First-principles data

formula  space group  system  functional  remark  result
amorphous In-Ga-Zn oxide (In:Ga:Zn = 3:2:1)  -  Ga atom (bonded to 5 O at 1.84 to 2.11 Å), defect-free, quenched sample 1  LAK on r²SCAN geometries  such values missed their lab check; a learned potential made the glass  quadrupole interaction constant C_Q of the ⁷¹Ga nucleus 20.6 MHz
Cu(111) under a methylated silica monolayer that faces it with 4 methyl groups per Si8O12 cell  -  model low-k dielectric  rev-vdW-DF2  not checked against measurements; an idealized interface  thermodynamic work of adhesion 0.138 J m-2
gaseous Pt(CO)2  -  name: dicarbonylplatinum  CCSD(T)//ωB97X-D3(BJ)  not checked against measurements  vertical ionization potential 9.01 eV; EA_vert 0.64 eV; EA_ad 0.85 eV; anion vertical electron detachment energy (VEDE) 0.92 eV
(010) surface of antipolar orthorhombic (Pbca) Hf0.5Zr0.5O2  -  long axis a, with water at a chemical potential of -1.5 eV from a free molecule's energy at 0 K, lowest termination found  r²SCAN+rVV10  not checked against measurements  water coverage 3.9 H2O per nm²
bare WC(0001), ending in W versus amorphous SiO2 with 4.1 OH per nm²  -  initial uptake of MoCl5 after the inhibitor aniline (100 Pa; a layer with a one-molecule gap in each cell wherever it stays), precursor supplied at 10 Pa  transition-state theory on r²SCAN+rVV10 (no better than guessing on published processes)  this method missed its lab check on sticking probabilities; first steps on ideal surfaces, not a film's selectivity; one patch of a glass that a learned potential made; the slab has a lower form; this approach missed its lab check on selectivity; uptake on SiO2 may be too low; uptake on WC(0001) is rough  log₁₀ of the uptake selectivity ratio, WC(0001) over SiO2, at 250 °C 1; log₁₀ of the uptake selectivity ratio, WC(0001) over SiO2, at 400 °C 1.8; log₁₀ of the uptake selectivity ratio, WC(0001) over SiO2, at 550 °C 2.2
gas-phase dissociative ionization e⁻ + InH2(SiMe3) → InH(SiMe3) + H⁺ + 2 e⁻  -  -  PBE0-D3(BJ)//ωB97X-D3(BJ)  not checked against measurements  0 K thermochemical threshold energy 16.46 eV
4H-SiC  P63mc  As on Si's site, 4H polytype, charge +1, on the Si site with 4 C at 1.88 to 1.89 Å, atom: C with 3 Si at 1.90 to 1.91 Å and 1 As at 1.92 Å, 1.9 Å from the defect  HSE06 ΔSCF on r²SCAN geometries  such values missed their lab check  C 1s core-level shift relative to the same site in the perfect crystal 1.12 eV; C 1s core-level shift with respect to the site-averaged pristine bulk value 1.10 eV
LaFe4P12  Im-3  r2SCAN structure  PBEsol + Boltzmann transport with a constant mean free path  the same calculation in r2SCAN missed its lab check  ordinary Hall coefficient R0 in the weak-field limit at 295 K (negative for electron-like carriers) 5.66 ×10⁻¹⁰ m³/C
a-HfO2 slab with 6.7 surface OH per nm²  -  trimethylgallium adsorbed, at a gas pressure of 10 Pa, in a 1.19 nm² simulation cell  transition-state theory on ωB97M-V//r²SCAN+rVV10  not checked against measurements; one patch of a glass that a learned potential made  log10 θ_mol,eq (fractional, non-reactive) at 250 °C -3.8
product complex of the gas-phase reaction MoO2Br2 + Si(OCH3)(OSiH3)3 → MoO2(OSi(OSiH3)3)Br + CH3Br  -  singlet; second reactant: a molecular model of a methoxy group; surface modeled: silica  PBE0-D3(BJ)//ωB97X-D3(BJ)  not checked against measurements  enthalpy change from the free reactants at 298 K -53.2 kJ/mol
Br-covered Mo(110) at a coverage of 10.7 Br atoms/nm², starting from the clean surface  -  removal of one surface atom as MoBr4(g), 0.84 nm² supercell  r²SCAN+rVV10  not checked against measurements; an upper bound  energy required for removal at the least strongly held site found, any ligands being taken from the surface 2.84 eV
gaseous CrOBr3  -  name: tribromooxochromium  binary-encounter-Bethe (BEB) theory on Hartree-Fock orbitals with an ωB97M-V threshold  not checked against measurements; its ionization threshold is unsure; Hartree-Fock's electronic state may differ from DFT's  total electron impact ionisation cross-section at 100 eV 14.1 Å²; total electron impact ionisation cross-section at 200 eV 11.2 Å²; total electron impact ionisation cross-section at 500 eV 6.57 Å²; total electron impact ionisation cross-section at 1000 eV 4.00 Å²